Relaxed structures from a DFT study of the etch step (*N)3Si(NH2) + HF(g) + NH3(g) → (*N)3SiF + NH3(g) + NH3(g) (HF replacing NH2, with NH3 as the proton's relay) on amorphous Si3N4 with 4.3 NH2 and 4.3 NH per nm²

They can include metastable forms, forms that only their symmetry keeps from distorting, and reference structures, such as a clean host or a free molecule. Many lattices were held, and may come from another functional. Learned potentials proposed many of the starting structures, and made any amorphous part.

A slab (1 F, 32 H, 47 N and 31 Si atoms), relaxed in r2SCAN+rVV10 with the first 39 atoms held:
111
Lattice="10.7284 0 0 0.5929 10.8538 0 0 0 25" pbc="T T F"
H 2.188 4.547 6
H 5.754 2.33 6.18
H 10.494 4.261 6.169
H 3.997 7.335 6.398
H 6.981 8.052 6.418
H 3.483 2.948 6.589
H 6.258 10.457 6.727
H 5.228 4.859 6.786
Si 1.007 4.577 6.898
H 1.956 8.568 7.009
H 10.335 1.802 7.179
N 3.734 6.919 7.282
Si 5.192 1.868 7.478
N 3.711 2.662 7.536
N 8.811 6.255 7.483
H 2.967 10.382 7.474
N 5.474 0.144 7.553
H 8.732 0.884 7.606
H 11.187 8.916 7.608
N 0.959 6.191 7.706
Si 7.428 7.49 7.714
N 8.138 0.096 7.828
Si 4.791 5.75 7.882
Si 2.231 7.385 7.867
N 10.335 8.554 8.019
N 1.193 3.546 8.275
Si 10.277 6.88 8.401
N 3.258 10.443 8.433
Si 10.619 2.415 8.501
N 6.178 6.616 8.522
Si 6.697 0.455 8.707
N 6.376 2.136 8.839
Si 2.889 3.427 8.774
Si 9.291 9.658 8.783
Si 8.696 4.95 8.914
N 7.897 8.588 8.904
N 9.094 3.269 8.985
N 3.942 4.813 9.137
N 2.371 7.853 9.543
Si 2.269 0.799 9.621
N 0.547 1.144 9.564
Si 3.484 9.263 9.63
Si 7.492 3.033 9.846
N 9.804 5.964 9.779
N 7.28 4.75 9.906
N 3.086 2.273 10.011
N 4.977 8.631 9.989
Si 6.631 8.922 10.035
Si 6.417 6.209 10.213
N 7.108 10.532 10.338
N 9.655 10.516 10.307
Si 3.926 5.087 10.823
N 3.423 10.559 10.811
Si 10.53 0.269 10.898
Si 1.969 7.068 11.098
N 7.009 7.603 11.116
N 4.999 6.289 11.213
N 2.302 5.341 11.283
Si 10.024 5.75 11.438
N 7.77 2.485 11.48
Si 8.432 10.302 11.494
Si 3.66 2.458 11.643
Si 4.715 7.941 11.615
N 0.976 9.683 11.61
N 4.642 3.809 11.663
N 10.507 4.104 11.768
N 11.112 7.044 11.758
N 3.038 7.986 12.14
N 4.741 1.266 12.231
N 10.481 1.355 12.269
Si 9.447 2.766 12.289
Si 1.424 4.244 12.333
N 8.99 8.841 12.346
Si 4.383 10.702 12.262
Si 10.657 8.571 12.415
H 4.996 4.173 12.55
N 8.745 6.041 12.538
Si 6.469 1.74 12.558
N 2.208 2.709 12.59
Si 7.915 7.532 12.557
N 5.248 9.275 12.591
H 8.171 5.259 12.833
Si 2.158 9.364 12.836
N 7.342 0.311 12.861
Si 1.271 1.384 13.264
N 2.95 10.831 13.323
H 5.826 9.116 13.415
H 1.151 5.998 13.841
H 8.132 10.782 13.771
N 1.396 5.014 13.927
N 0.873 8.802 13.871
N 6.376 2.602 14.044
N 9.174 3.165 13.95
N 7.034 7.684 14.028
H 6.317 3.625 14.071
H 9.167 4.162 14.132
F 5.664 5.234 14.155
H 6.454 6.864 14.246
H 8.338 2.764 14.378
H 0.712 4.573 14.538
H 5.645 2.226 14.636
H 0.975 8.144 14.631
H 2.802 4.663 14.755
H 4.603 4.692 14.758
H 7.627 7.891 14.824
N 0.893 1.711 14.908
H 3.599 3.23 14.947
H 10.702 2.126 15.042
N 3.674 4.215 15.196
H 1.016 0.908 15.51
H 3.647 4.298 16.206

A slab (1 F, 32 H, 47 N and 31 Si atoms), relaxed in r2SCAN+rVV10 with the first 39 atoms held:
111
Lattice="10.7284 0 0 0.5929 10.8538 0 0 0 25" pbc="T T F"
H 2.188 4.547 6
H 5.754 2.33 6.18
H 10.494 4.261 6.169
H 3.997 7.335 6.398
H 6.981 8.052 6.418
H 3.483 2.948 6.589
H 6.258 10.457 6.727
H 5.228 4.859 6.786
Si 1.007 4.577 6.898
H 1.956 8.568 7.009
H 10.335 1.802 7.179
N 3.734 6.919 7.282
Si 5.192 1.868 7.478
N 3.711 2.662 7.536
N 8.811 6.255 7.483
H 2.967 10.382 7.474
N 5.474 0.144 7.553
H 8.732 0.884 7.606
H 11.187 8.916 7.608
N 0.959 6.191 7.706
Si 7.428 7.49 7.714
N 8.138 0.096 7.828
Si 4.791 5.75 7.882
Si 2.231 7.385 7.867
N 10.335 8.554 8.019
N 1.193 3.546 8.275
Si 10.277 6.88 8.401
N 3.258 10.443 8.433
Si 10.619 2.415 8.501
N 6.178 6.616 8.522
Si 6.697 0.455 8.707
N 6.376 2.136 8.839
Si 2.889 3.427 8.774
Si 9.291 9.658 8.783
Si 8.696 4.95 8.914
N 7.897 8.588 8.904
N 9.094 3.269 8.985
N 3.942 4.813 9.137
N 2.371 7.853 9.543
Si 2.261 0.796 9.609
N 0.542 1.142 9.554
Si 3.472 9.261 9.638
Si 7.49 3.04 9.843
N 9.801 5.957 9.79
N 7.273 4.753 9.891
N 3.078 2.259 9.991
N 4.973 8.642 9.983
Si 6.621 8.939 10.004
Si 6.408 6.209 10.223
N 7.099 10.541 10.329
N 9.647 10.543 10.296
Si 3.924 5.076 10.824
N 3.395 10.564 10.812
Si 10.537 0.254 10.88
Si 2 7.065 11.115
N 6.922 7.657 11.149
N 4.996 6.272 11.233
N 2.308 5.328 11.301
N 7.788 2.492 11.48
Si 10.017 5.757 11.461
Si 8.427 10.325 11.486
Si 3.657 2.441 11.609
N 4.659 3.771 11.588
Si 4.798 7.95 11.626
N 0.962 9.665 11.59
N 0.405 7.036 11.747
N 10.482 4.116 11.887
N 3.082 8.013 12.139
N 4.717 1.244 12.228
Si 9.433 2.728 12.239
N 10.501 1.341 12.255
N 8.967 8.842 12.28
Si 4.331 10.698 12.276
Si 1.433 4.256 12.407
Si 10.633 8.553 12.381
H 5.098 4.006 12.474
N 8.709 6.056 12.497
Si 6.423 1.747 12.556
N 2.228 2.711 12.566
Si 7.893 7.527 12.569
N 5.222 9.287 12.694
Si 2.132 9.346 12.827
N 7.281 0.303 12.858
H 6.182 9.575 12.87
Si 1.294 1.405 13.23
H 8.489 5.448 13.299
N 2.901 10.82 13.322
H 8.188 10.845 13.794
N 6.2 2.786 13.88
N 0.839 8.784 13.859
N 9.072 2.832 14.01
N 1.351 4.861 14.027
N 7.113 7.529 14.085
H 6.737 3.602 14.186
H 0.622 5.54 14.214
H 8.429 2.088 14.289
H 6.25 8.015 14.276
H 5.378 2.635 14.446
H 8.623 3.759 14.389
H 2.222 5.201 14.42
H 9.972 2.608 14.503
H 0.964 8.047 14.541
H 7.183 6.635 14.577
N 0.833 1.855 14.84
F 7.836 4.857 14.763
H 9.891 9.826 15.078
H 1.326 2.668 15.193
H 8.406 9.164 15.205
N 8.925 10.035 15.331
H 0.844 1.105 15.519
H 8.901 10.266 16.318

A slab (28 H, 46 N and 31 Si atoms), relaxed in r2SCAN+rVV10 with the first 39 atoms held:
105
Lattice="10.7284 0 0 0.5929 10.8538 0 0 0 25" pbc="T T F"
H 2.188 4.547 6
H 5.754 2.33 6.18
H 10.494 4.261 6.169
H 3.997 7.335 6.398
H 6.981 8.052 6.418
H 3.483 2.948 6.589
H 6.258 10.457 6.727
H 5.228 4.859 6.786
Si 1.007 4.577 6.898
H 1.956 8.568 7.009
H 10.335 1.802 7.179
N 3.734 6.919 7.282
Si 5.192 1.868 7.478
N 3.711 2.662 7.536
N 8.811 6.255 7.483
H 2.967 10.382 7.474
N 5.474 0.144 7.553
H 8.732 0.884 7.606
H 11.187 8.916 7.608
N 0.959 6.191 7.706
Si 7.428 7.49 7.714
N 8.138 0.096 7.828
Si 4.791 5.75 7.882
Si 2.231 7.385 7.867
N 10.335 8.554 8.019
N 1.193 3.546 8.275
Si 10.277 6.88 8.401
N 3.258 10.443 8.433
Si 10.619 2.415 8.501
N 6.178 6.616 8.522
Si 6.697 0.455 8.707
N 6.376 2.136 8.839
Si 2.889 3.427 8.774
Si 9.291 9.658 8.783
Si 8.696 4.95 8.914
N 7.897 8.588 8.904
N 9.094 3.269 8.985
N 3.942 4.813 9.137
N 2.371 7.853 9.543
Si 2.256 0.796 9.613
N 0.537 1.141 9.561
Si 3.473 9.263 9.64
Si 7.495 3.031 9.846
N 9.789 5.978 9.784
N 7.279 4.751 9.906
N 3.077 2.261 9.995
N 4.975 8.641 9.988
Si 6.623 8.931 10.008
Si 6.405 6.204 10.217
N 7.103 10.533 10.341
N 9.653 10.52 10.302
Si 3.924 5.076 10.827
N 3.398 10.565 10.814
Si 10.531 0.263 10.899
Si 2.002 7.067 11.114
N 6.939 7.64 11.145
N 4.996 6.275 11.227
N 2.31 5.333 11.296
Si 10.042 5.755 11.438
N 7.784 2.455 11.466
Si 8.436 10.293 11.485
Si 3.646 2.44 11.622
N 4.644 3.773 11.603
Si 4.781 7.949 11.629
N 0.96 9.67 11.61
N 10.507 4.112 11.773
N 0.41 7.036 11.754
N 3.078 8.014 12.142
N 4.72 1.247 12.24
N 10.474 1.351 12.27
Si 9.438 2.767 12.267
N 8.97 8.815 12.306
Si 4.325 10.701 12.286
Si 1.423 4.234 12.365
Si 10.642 8.55 12.406
Si 6.436 1.735 12.535
H 5.105 4.002 12.481
N 8.762 6.047 12.539
N 2.207 2.695 12.571
Si 7.893 7.497 12.563
N 5.223 9.286 12.693
Si 2.132 9.347 12.846
H 6.188 9.58 12.836
N 7.266 0.264 12.862
H 8.398 5.254 13.056
Si 1.259 1.392 13.271
N 2.904 10.818 13.336
H 7.654 0.028 13.764
N 6.247 2.814 13.84
N 9.075 3.224 13.908
N 0.847 8.777 13.868
N 1.272 4.832 13.996
N 6.971 7.42 13.997
H 0.872 5.764 14.054
H 7.05 3.326 14.187
H 6.228 8.06 14.233
H 9.84 3.788 14.273
H 8.956 2.441 14.545
H 5.516 2.659 14.517
H 2.138 4.828 14.525
H 0.948 8.108 14.618
H 7.408 7.023 14.814
N 0.83 1.69 14.904
H 0.788 2.656 15.201
H 1.346 1.134 15.572

A slab (1 F, 32 H, 47 N and 31 Si atoms), relaxed in r2SCAN+rVV10 with the first 39 atoms held:
111
Lattice="10.7284 0 0 0.5929 10.8538 0 0 0 25" pbc="T T F"
H 2.188 4.547 6
H 5.754 2.33 6.18
H 10.494 4.261 6.169
H 3.997 7.335 6.398
H 6.981 8.052 6.418
H 3.483 2.948 6.589
H 6.258 10.457 6.727
H 5.228 4.859 6.786
Si 1.007 4.577 6.898
H 1.956 8.568 7.009
H 10.335 1.802 7.179
N 3.734 6.919 7.282
Si 5.192 1.868 7.478
N 3.711 2.662 7.536
N 8.811 6.255 7.483
H 2.967 10.382 7.474
N 5.474 0.144 7.553
H 8.732 0.884 7.606
H 11.187 8.916 7.608
N 0.959 6.191 7.706
Si 7.428 7.49 7.714
N 8.138 0.096 7.828
Si 4.791 5.75 7.882
Si 2.231 7.385 7.867
N 10.335 8.554 8.019
N 1.193 3.546 8.275
Si 10.277 6.88 8.401
N 3.258 10.443 8.433
Si 10.619 2.415 8.501
N 6.178 6.616 8.522
Si 6.697 0.455 8.707
N 6.376 2.136 8.839
Si 2.889 3.427 8.774
Si 9.291 9.658 8.783
Si 8.696 4.95 8.914
N 7.897 8.588 8.904
N 9.094 3.269 8.985
N 3.942 4.813 9.137
N 2.371 7.853 9.543
Si 2.263 0.794 9.618
N 0.544 1.135 9.55
Si 3.49 9.263 9.627
Si 7.498 3.028 9.843
N 9.796 5.965 9.79
N 7.273 4.74 9.89
N 3.068 2.267 10.008
N 4.98 8.623 9.996
Si 6.64 8.918 10.041
Si 6.425 6.199 10.218
N 7.099 10.534 10.342
N 9.645 10.532 10.307
Si 3.921 5.097 10.819
N 3.433 10.558 10.808
Si 10.528 0.271 10.889
Si 1.953 7.077 11.092
N 7.031 7.591 11.102
N 5.009 6.283 11.246
N 2.291 5.346 11.261
N 7.785 2.456 11.46
Si 10.001 5.767 11.455
Si 8.426 10.359 11.507
Si 3.641 2.453 11.637
N 4.615 3.797 11.61
Si 4.703 7.943 11.613
N 0.971 9.68 11.596
N 11.106 7.054 11.763
N 10.501 4.139 11.865
N 10.49 1.361 12.247
N 3.03 7.978 12.15
N 4.731 1.276 12.256
Si 9.43 2.761 12.322
Si 1.434 4.25 12.329
Si 4.381 10.704 12.267
Si 10.632 8.587 12.415
N 8.961 8.887 12.354
Si 6.451 1.787 12.55
H 5.111 4.019 12.469
N 8.685 6.024 12.517
Si 7.923 7.531 12.541
N 2.197 2.716 12.596
N 5.257 9.272 12.59
Si 2.139 9.363 12.836
N 7.379 0.398 12.902
Si 1.264 1.377 13.25
N 2.943 10.824 13.312
H 5.788 9.11 13.444
H 8.983 5.718 13.457
H 7.848 10.671 13.721
N 6.193 2.896 13.824
H 1.889 6.03 13.806
N 1.5 5.095 13.941
N 0.853 8.813 13.868
N 9.115 3.048 13.971
N 7.08 7.707 14.053
H 6.941 3.47 14.184
H 6.514 6.908 14.322
H 5.377 2.824 14.411
H 9.339 3.932 14.441
H 0.469 5.258 14.42
H 8.636 2.365 14.538
H 2.11 4.611 14.634
H 0.905 8.144 14.624
H 7.723 7.887 14.818
N 0.891 1.638 14.911
F 9.995 5.483 14.922
H 10.741 2.125 15.06
H 0.905 0.775 15.441
H 2.335 2.839 15.818
N 2.872 3.67 16.094
H 3.807 3.371 16.35
H 2.443 4.029 16.941
